First-principles data

| Crystal | Space group | System | Method | Remark | Result |
|---|---|---|---|---|---|
| InGaZnO4 in a low-density amorphous state at 5.53 g/cm³ | - | O atom (neighbours Ga at 1.96 Å (which has 5 O), Zn at 1.96 Å (4 O), In at 2.17 Å (5 O), In at 2.22 Å (5 O); 2.54 Å from the defect) at interstitial H (charge -1; as H on metal; nearest metals In at 1.9 Å, In at 2.0 Å, Zn at 2.2 Å, Ga at 3.2 Å and Zn at 3.3 Å) | r2SCAN ΔSCF | not checked against measurements; a learned potential made the glass; usually not the lowest form at this charge; without the cell's charged background, about 0.2 eV higher per unit of positive charge | O 1s core-level binding energy shift relative to the O average in the defect-free film -0.10 eV |
| non-crystalline In–Ga–Zn oxide with [In]:[Ga]:[Zn] = 3:1:1 | - | O atom (of a hydroxyl; neighbours Zn at 2.14 Å (which has 4 O), In at 2.16 Å (6 O), In at 2.22 Å (6 O); H at 1.005 Å; 1.0 Å from the defect) at interstitial H (charge -1; as a hydroxyl; nearest metals Zn at 2.5 Å, Ga at 2.5 Å, Zn at 2.5 Å, In at 2.6 Å and In at 2.8 Å) | r2SCAN ΔSCF | a learned potential made the glass; it may ionize in a larger cell; metals trap two of the electrons, and in HSE06 such forms are almost never as stable as charge +1; includes a lasting rearrangement of the glass; without the cell's charged background, about 0.2 eV higher per unit of positive charge | O 1s core-level binding energy shift relative to the O average in the defect-free film 0.73 eV |
| non-crystalline In–Ga–Zn oxide with [In]:[Ga]:[Zn] = 1:4:1 | - | O atom (neighbours Ga at 1.83 Å (which has 5 O), Ga at 1.90 Å (3 O), Ga at 1.92 Å (5 O); 2.64 Å from the defect) at an O vacancy holding one H (charge -1; as H on metal; the missing O was bonded to 1 In and 2 Ga; nearest metals Ga at 1.4 Å, In at 1.9 Å, Ga at 2.1 Å, In at 3.4 Å and Ga at 3.5 Å) | r2SCAN ΔSCF | not checked against measurements; a learned potential made the glass; metals trap two of the electrons, and in HSE06 such forms are almost never as stable as charge +1; without the cell's charged background, about 0.2 eV higher per unit of positive charge | O 1s core-level binding energy shift relative to the O average in the defect-free film -0.44 eV |
| clean C54-TiSi2(001) | - | O atom (bonded to H and C, and to Ti of the surface) of intact adsorbed EtOH, at a coverage of 0.64/nm² | r2SCAN ΔSCF on r2SCAN+rVV10 geometries | not checked against measurements; the thin slab distorts; the surface is metastable, as it has a lower form | core-level O 1s binding-energy shift (relative to O bonded to H and C in gaseous EtOH, after adding the adsorbate-free surface's work function) -0.83 eV; initial-state part of the O 1s shift (relative to O bonded to H and C in gaseous EtOH, after adding the adsorbate-free surface's work function) 2.15 eV; final-state (screening) part of the O 1s shift (relative to O bonded to H and C in gaseous EtOH, after adding the adsorbate-free surface's work function) -2.98 eV |
| Ir(111)-(2×2) with 0.25 ML of O in fcc sites | - | O atom (in OH; bonded to H, and to 2 Ir of the surface; donating an H bond to O) of reacted H2O2 (split into 2 × OH (on Ir)), at a coverage of 0.98/nm² | PBEsol ΔSCF on r2SCAN+rVV10 geometries | not checked against measurements; other products may be lower | ΔEB(O 1s) relative to H2O2(g) (O bound to H and O) after adding Φ of the adsorbate-free surface -4.88 eV |
| non-crystalline In–Ga–Zn oxide with [In]:[Ga]:[Zn] = 4:1:1 | - | O atom (of a hydroxyl; neighbours In at 2.11 Å (which has 5 O), Zn at 2.12 Å (4 O), Zn at 2.42 Å (5 O); H at 0.985 Å; 0.99 Å from the defect) at interstitial H (charge -1; as a hydroxyl; nearest metals Zn at 2.3 Å, Ga at 2.5 Å, In at 2.5 Å, Zn at 2.7 Å and Ga at 2.8 Å) | r2SCAN ΔSCF | a learned potential made the glass; it may ionize in a larger cell; metals trap two of the electrons, and in HSE06 such forms are almost never as stable as charge +1; without the cell's charged background, about 0.2 eV higher per unit of positive charge | O 1s core-level binding energy shift relative to the O average in the defect-free film 0.79 eV |
| SiO2 on Si(001) under 1.5% biaxial compression | - | O atom (bonded to 2 Si at 1.63 to 1.69 Å with an angle of 117°; 3.3 Å from the defect's centre; 0.5 Å into the Si from the interface) at a Si dangling bond (backed by three Si, a model of the Pb1 centre) (charge 0; spin moment 1 μB; 1.0 Å into the Si from the interface) in a stack | PBEsol ΔSCF on HSE06 geometries | atoms' shifts narrowly missed their lab check; one small model of the interface; the mean of any spin-split line | change in the same atom's O 1s binding energy on introducing the defect -0.03 eV |
| HfO2 on Al2O3 (both amorphous) | - | O atom (bonded to 3 Hf at 2.03 to 2.24 Å; 1.8 Å from the defect's centre; 2.5 Å into the amorphous HfO2 from the interface) at an O vacancy (charge +1; spin moment 1 μB; 4.1 Å into the amorphous HfO2 from the interface) in a stack | r2SCAN ΔSCF on HSE06 geometries | atoms' shifts narrowly missed their lab check; one small model of the interface; the mean of any spin-split line; includes a wider rearrangement of the stack | EB − ⟨EB⟩ for O 1s (average taken inside the amorphous HfO2 without the defect) 0.64 eV |
| α-quartz SiO2 | P3_221, #154 | Mg-vacancy pair (Mg_{Si}–V_{O}), charge 0, atom: O with 1 Si at 1.55 Å and 1 Mg at 1.82 Å, 1.8 Å from the defect | PBEsol ΔSCF on r2SCAN geometries | such values missed their lab check; an unsure alignment | O 1s core-level binding energy shift from the defect-free crystal -2.47 eV |
| amorphous Al2O3 on amorphous InGaZnO4 | - | O atom (bonded to 1 Ga at 1.89 Å, 2 Zn at 2.05 to 2.06 Å and 1 In at 2.29 Å; 2.5 Å from the defect's centre; 5.7 Å into the amorphous InGaZnO4 from the interface) at an O vacancy (charge 0; 6.4 Å into the amorphous InGaZnO4 from the interface) in a stack | r2SCAN ΔSCF on HSE06 geometries | atoms' shifts narrowly missed their lab check; one small model of the interface | EB − ⟨EB⟩ for O 1s (average taken inside the amorphous InGaZnO4 without the defect) 0.06 eV |
| amorphous InGaO_x (In/Ga = 1/1) | - | O atom (of a hydroxyl; neighbours In at 2.13 Å (which has 6 O), In at 2.16 Å (5 O), Ga at 2.28 Å (6 O); H at 0.985 Å; 0.99 Å from the defect) at interstitial H (charge +1; as a hydroxyl; nearest metals In at 2.6 Å, Ga at 2.8 Å, In at 2.8 Å, Ga at 3.0 Å and Ga at 3.0 Å) | LAK ΔSCF on r2SCAN geometries | a learned potential made the glass; without the cell's charged background, about 0.2 eV higher per unit of positive charge | O 1s core-level binding energy shift relative to the O average in the defect-free film 1.55 eV |
| clean α-Al2O3(0001) slab | - | O atom (in C4H10AlO; bonded to C and Al, and to Al of the surface) of reacted AlMe2(OiPr) (split into C4H10AlO (on Al and O) and CH3 (on Al)), at a coverage of 0.73/nm² | r2SCAN ΔSCF on r2SCAN+rVV10 geometries | not checked against measurements; other products may be lower | O 1s core-level shift (CLS) referenced to the O with bonded neighbors C and Al in the free Me2Al(OiPr) molecule 0.75 eV; initial-state part of the O 1s shift (relative to O bonded to C and Al in gaseous AlMe2(OiPr)) 1.68 eV; final-state (screening) part of the O 1s shift (relative to O bonded to C and Al in gaseous AlMe2(OiPr)) -0.93 eV |
| non-crystalline In–Ga–Zn oxide with [In]:[Ga]:[Zn] = 2:1:1 | - | O atom (of a hydroxyl; neighbours Zn at 2.06 Å (which has 5 O), Ga at 2.08 Å (5 O), In at 2.12 Å (6 O); H at 0.997 Å; 1.0 Å from the defect) at interstitial H (charge +1; as a hydroxyl; nearest metals Zn at 2.5 Å, Ga at 2.5 Å, In at 2.6 Å, Ga at 2.7 Å and In at 2.8 Å) | r2SCAN ΔSCF | a learned potential made the glass; without the cell's charged background, about 0.2 eV higher per unit of positive charge | O 1s core-level binding energy shift relative to the O average in the defect-free film 1.61 eV |
| amorphous SiO2 with an orthorhombic Hf0.5Zr0.5O2(100) overlayer | - | O atom (bonded to 2 Hf at 1.97 to 2.64 Å and 1 Zr at 2.03 Å; 2.7 Å from the defect's centre; 3.1 Å into the orthorhombic Hf0.5Zr0.5O2 from the interface) at an O vacancy (charge 0; 5.7 Å into the orthorhombic Hf0.5Zr0.5O2 from the interface) in a stack | PBEsol ΔSCF on HSE06 geometries | atoms' shifts narrowly missed their lab check; one small model of the interface; the alloy is an ordered stand-in | core-level O 1s binding-energy shift (relative to the mean line inside the orthorhombic Hf0.5Zr0.5O2 without the defect) -0.63 eV; initial-state part of the O 1s shift (relative to the mean line inside the orthorhombic Hf0.5Zr0.5O2 without the defect) -0.45 eV; O 1s final-state shift relative to the mean line of the defect-free orthorhombic Hf0.5Zr0.5O2 interior -0.18 eV |
| non-crystalline In–Ga–Zn oxide with [In]:[Ga]:[Zn] = 2:1:2 | - | O atom (of a hydroxyl; neighbours Zn at 1.93 Å (which has 4 O), Zn at 2.07 Å (4 O), In at 2.43 Å (5 O); H at 0.979 Å; 0.98 Å from the defect) at interstitial H (charge +1; as a hydroxyl; nearest metals Zn at 2.4 Å, Zn at 2.5 Å, In at 2.8 Å, Ga at 3.0 Å and In at 3.1 Å) | HSE06 ΔSCF on r2SCAN geometries | a learned potential made the glass; without the cell's charged background, about 0.2 eV higher per unit of positive charge | O 1s core-level binding energy shift relative to the O average in the defect-free film 1.86 eV |
| non-crystalline In–Ga–Zn oxide with [In]:[Ga]:[Zn] = 3:1:2 | - | random atom, no defects | r2SCAN ΔSCF | not checked against measurements; a learned potential made the glass | average O 1s binding energy shift of 56 sites with respect to the O average in the defect-free film -0.06 eV; shift in O 1s core-electron binding energy (ΔCEBE) from the O average of the film without defects, minimum of 56 sites -0.79 eV; ΔBE(O 1s) relative to the O mean in the defect-free film (max of 56 sites) 0.86 eV; 1σ scatter in ΔEB(O 1s) over 56 sites 0.37 eV; chemical shift of the O 1s binding energy with respect to its average in the defect-free film, averaged over the 3 O atoms bound to 2 In and 1 Ga -0.08 eV; mean shift in O 1s core-electron binding energy (ΔCEBE) across the 4 sites whose first coordination shell is 2 In, 1 Ga and 1 Zn, measured from the O average in the defect-free film 0.04 eV |
| non-crystalline In–Ga–Zn oxide with [In]:[Ga]:[Zn] = 5:1:6 | - | O atom (neighbours In at 2.05 Å (which has 5 O), In at 2.15 Å (5 O), In at 2.31 Å (6 O), In at 2.54 Å (6 O); 2.59 Å from the defect) at an O vacancy (charge +2; the missing O was bonded to 3 In and 1 Zn; nearest metals In at 2.4 Å, In at 2.5 Å, Zn at 2.7 Å, In at 2.9 Å and Zn at 3.1 Å) | HSE06 ΔSCF on r2SCAN geometries | not checked against measurements; a learned potential made the glass; without the cell's charged background, about 0.2 eV higher per unit of positive charge | O 1s core-level binding energy shift relative to the O average in the defect-free film 0.53 eV |
| amorphous Al2O3 between TiN(001) electrodes with 5.2 more O per nm² | - | O atom (bonded to 2 Al at 1.83 to 1.91 Å and 1 Y at 2.26 Å; bonded to the added Y; 4.2 Å into the amorphous Al2O3 from the electrode's outer plane) at Y on Al's site (3.6 Å into the amorphous Al2O3 from the electrode's outer plane) in a stack | PBEsol ΔSCF on r2SCAN geometries | atoms' shifts narrowly missed their lab check; one small model of the interface; the stack has a lower, rebuilt form; includes a wider rearrangement of the stack; atoms move off their sites | change in the same atom's O 1s binding energy on introducing the defect -0.07 eV; O 1s core-level shift in the initial-state approximation, with respect to the same atom in the absence of the defect 0.12 eV; final-state term of ΔEB(O 1s) relative to the same atom in the defect-free model -0.19 eV |
| amorphous Ta2O5 layer between (001)-oriented TiN electrodes with an additional 5.2 oxygen atoms per square nanometre | - | O atom (bonded to 2 Ta at 1.83 to 2.02 Å with an angle of 139°; 4.0 Å into the amorphous Ta2O5 from the electrode's outer plane) in a stack | r2SCAN ΔSCF | atoms' shifts narrowly missed their lab check; one small model of the interface; the shift's zero is unsure by a few tenths of an eV | O 1s binding energy shift relative to the average in amorphous Ta2O5 at 3 to 5.5 Å from the metal 0.33 eV |
| beta-Ga2O3 | C2/m, #12 | S-O pair (S_{O}–O_{i}), charge 0, on the O site with 3 Ga at 1.84 to 1.94 Å, atom: O with 1 S at 1.55 Å and 2 Ga at 1.97 Å, part of the defect | PBEsol ΔSCF on r2SCAN geometries | such values missed their lab check | O 1s core-level binding energy shift relative to the average over O sites in the perfect crystal 0.65 eV |
| a-In2O3 | - | O atom (neighbours In at 2.04 Å (which has 5 O), In at 2.09 Å (6 O), In at 2.20 Å (6 O); 2.33 Å from the defect) at interstitial H (charge -1; as H on metal; nearest metals In at 1.8 Å, In at 2.3 Å, In at 2.5 Å, In at 2.5 Å and In at 3.2 Å) | r2SCAN ΔSCF | not checked against measurements; a learned potential made the glass; usually not the lowest form at this charge; without the cell's charged background, about 0.2 eV higher per unit of positive charge | O 1s core-level binding energy shift relative to the O average in the defect-free film -0.56 eV |
| amorphous GaZnO_x (Ga/Zn = 5/1) | - | O atom (neighbours Ga at 1.82 Å (which has 4 O), Ga at 1.85 Å (4 O), Ga at 1.95 Å (5 O)), pristine, quenched model 1 | r2SCAN ΔSCF | not checked against measurements; a learned potential made the glass | O 1s core-level binding energy shift relative to the O average in the defect-free film 0.68 eV |
| amorphous Al2O3 on cubic bixbyite In2O3(001) | - | O atom (bonded to 2 Al at 1.77 to 1.90 Å and 1 In at 2.11 Å; 1.6 Å from the defect's centre; 0.7 Å into the amorphous Al2O3 from the interface) at an O vacancy (charge +2; 1.2 Å into the amorphous Al2O3 from the interface) in a stack | r2SCAN ΔSCF on HSE06 geometries | atoms' shifts narrowly missed their lab check; one small model of the interface; includes this model's interface dipole | core-level O 1s binding-energy shift (relative to the mean line inside the bixbyite In2O3 without the defect) 1.94 eV |
| SiO2 on diamond(111) | - | O atom (bonded to 1 C at 1.41 Å and 1 Si at 1.61 Å with an angle of 115°; 0.7 Å into the amorphous SiO2 from the interface) in a stack | r2SCAN ΔSCF on HSE06 geometries | atoms' shifts narrowly missed their lab check; one small model of the interface | O 1s BE shift (reference: mean peak position inside the amorphous SiO2 film) -1.44 eV |
| HfO2 on InGaZnO4 (both amorphous) | - | O atom (bonded to 1 H at 0.97 Å and 2 In at 2.11 to 2.14 Å; bonded to the added H; 5.0 Å into the amorphous InGaZnO4 from the interface) at interstitial H (charge +1; 5.8 Å into the amorphous InGaZnO4 from the interface) in a stack | r2SCAN ΔSCF on HSE06 geometries | atoms' shifts narrowly missed their lab check; one small model of the interface; includes a wider rearrangement of the stack | EB − ⟨EB⟩ for O 1s (average taken inside the amorphous InGaZnO4 without the defect) 1.17 eV |
| hydroxyl-covered monoclinic HfO2(-111) with OH densities of 2.3 nm⁻² (terminal) and 2.3 nm⁻² (bridging) | - | O atom (in C6H15O3Si; bonded to C and Si, and to Hf of the surface; one of 2 alike) of the adsorbed product of the step O-H* + Si(OEt)4 → O-Si(OEt)3* + EtOH, at a coverage of 0.76/nm² | PBEsol ΔSCF on r2SCAN+rVV10 geometries | not checked against measurements; the product may have lower forms | O 1s binding energy minus that of O attached to C and Si in gas-phase Si(OC2H5)4 -0.38 eV |
| amorphous In-Ga-Zn oxide (In:Ga:Zn = 1:1:2) | - | O atom (neighbours Zn at 1.94 Å (which has 4 O), Zn at 2.10 Å (5 O), In at 2.18 Å (5 O), In at 2.30 Å (6 O)), defect-free, quenched sample 3 | r2SCAN ΔSCF | not checked against measurements; a learned potential made the glass | O 1s core-level binding energy shift relative to the O average in the defect-free film -0.15 eV |
| non-crystalline In–Ga–Zn oxide with [In]:[Ga]:[Zn] = 1:1:4 | - | O atom (neighbours Ga at 1.86 Å (which has 4 O), Zn at 1.90 Å (4 O), Zn at 1.96 Å (4 O), Zn at 2.09 Å (5 O)), pristine, quenched model 1 | HSE06 ΔSCF on r2SCAN geometries | not checked against measurements; a learned potential made the glass | O 1s core-level binding energy shift relative to the O average in the defect-free film 0.11 eV |
| Al2O3 on InGaZn4O7 (both amorphous) | - | O atom (bonded to 1 Ga at 1.87 Å and 3 Zn at 1.94 to 2.12 Å; 2.2 Å into the amorphous InGaZn4O7 from the interface) in a stack | r2SCAN ΔSCF on HSE06 geometries | atoms' shifts narrowly missed their lab check; one small model of the interface | O 1s BE shift (reference: mean peak position inside the amorphous InGaZn4O7 film) 0.18 eV |
| amorphous InZnO_x (In/Zn = 1/5) | - | O atom (of a hydroxyl; neighbours Zn at 2.02 Å (which has 4 O), Zn at 2.04 Å (4 O), Zn at 2.20 Å (5 O); H at 0.972 Å; 0.97 Å from the defect) at interstitial H (charge +1; as a hydroxyl; nearest metals Zn at 2.4 Å, Zn at 2.4 Å, Zn at 2.6 Å, Zn at 2.7 Å and Zn at 2.7 Å) | HSE06 ΔSCF on r2SCAN geometries | a learned potential made the glass; without the cell's charged background, about 0.2 eV higher per unit of positive charge | O 1s core-level binding energy shift relative to the O average in the defect-free film 1.91 eV |
| amorphous InZnO_x (In/Zn = 1/3) | - | O atom (of a hydroxyl; neighbours Zn at 1.96 Å (which has 4 O), Zn at 2.10 Å (5 O), Zn at 2.13 Å (4 O); H at 0.981 Å; 0.98 Å from the defect) at interstitial H (charge +1; as a hydroxyl; nearest metals Zn at 2.5 Å, Zn at 2.5 Å, Zn at 2.6 Å, Zn at 2.6 Å and Zn at 2.6 Å) | LAK ΔSCF on r2SCAN geometries | a learned potential made the glass; includes a lasting rearrangement of the glass; without the cell's charged background, about 0.2 eV higher per unit of positive charge | O 1s core-level binding energy shift relative to the O average in the defect-free film 1.64 eV |
| non-crystalline In–Ga–Zn oxide with [In]:[Ga]:[Zn] = 2:2:1 | - | O atom (neighbours Ga at 1.84 Å (which has 4 O), Ga at 1.87 Å (4 O), Ga at 1.88 Å (4 O); 2.75 Å from the defect) at interstitial H (charge -1; as H on metal; nearest metals Ga at 1.8 Å, Zn at 1.9 Å, In at 2.0 Å, Ga at 3.3 Å and Zn at 3.7 Å) | LAK ΔSCF on r2SCAN geometries | not checked against measurements; a learned potential made the glass; usually not the lowest form at this charge; without the cell's charged background, about 0.2 eV higher per unit of positive charge | O 1s core-level binding energy shift relative to the O average in the defect-free film 0.80 eV |